compound & case & method & remark & net Bader charge of the reacting N atom at the TS [e] & net Bader charge of the reacting H atom at the TS [e] & net Bader charge of the reacting Hf atom at the TS [e] & net Bader charge of the reacting C atom at the TS [e] \\
\hline
amorphous Si3N4 with 4.3 NH2 and 4.3 NH per nm² & reaction N-H* + Hf(MeCp)2Me(OMe) → N-Hf(MeCp)2(OMe)* + CH4 (Hf(MeCp)2Me(OMe) = methoxo(methyl)bis(methylcyclopentadienyl)hafnium) at a full inhibitor layer of acetylacetone (enol) (bound by Hacac + NH2* → C5H7O2* + NH3; 3.4 per nm²), less one molecule per cell,, 1.16 nm² cell & r2SCAN+rVV10 & an unconfirmed saddle; one patch of a glass that a learned potential made; the slab has a lower form & -1.71 & 0.30 & 2.30 & -0.41 \\